Formula  Space group  System  Method  Remark  Result
Ba2LuWO6  P4/mmm, #123  +2% uniaxial strain parallel to [100]  GGA-PBEsol  -  electronic DOS in a window of about ±0.2 eV centered on the Fermi energy 0.270 states/eV per atom; energy relative to the unstrained structure 4.158 meV atom⁻¹; σ (uniaxial, tension positive) 4.777 GPa
LuCu2Si  Cmcm, #63  -  r²SCAN  -  atomic volume 15 Å³/atom
MgVF6  Fm-3m, #225  -  TASK  -  electronic DOS in a window of about ±0.2 eV centered on the Fermi energy 0.934 states/eV per atom; spin polarization P close to the Fermi level 100 %; highest spin moment of any atom 1.097 μB
Cd2HfTiO6  R3  +3% uniaxial strain along [0001]  GGA-PBEsol  -  electron effective mass m* 0.68 mₑ
gamma-Nb4N3  I4/mmm, #139  sheared by +6.75% between the [001] and [100] axes  r²SCAN  -  average distance from each atom to its closest neighbor 2.173 Å; minimum distance from Nb to its nearest neighbors 2.153 Å; longest Nb bond length in the first coordination shell 2.227 Å
Sc6SeTe8  P3m1, #156  (0001) plane strained biaxially by +1%  r2SCAN+rVV10  -  out-of-plane strain ε⊥ for the (0001) orientation -0.639 %
Pb4MnSe2Te3  I4mm, #107  -  r2SCAN+rVV10  not the ground state  highest spin moment of any atom 4.587 μB
La2Ni2Au  Cmmm, #65  -  r²SCAN  -  electronic DOS in a window of about ±0.2 eV centered on the Fermi energy 0.760 states/eV per atom
calcium indium oxide  I4/mmm, #139  -  SCAN  -  hole eff. mass (directional harmonic avg.) 1.605 mₑ
C2H9N4O4Bi  Cc  -  HSE06+D3  -  electron effective mass m* 1.74 mₑ
UB2C  R-3m  -  MACE-MPA-0 (machine-learned potential)  -  formation energy -0.4 eV/atom
CoNi5  P-62m, #189  -  r²SCAN  -  magnetic moment 0.9 μ_B/atom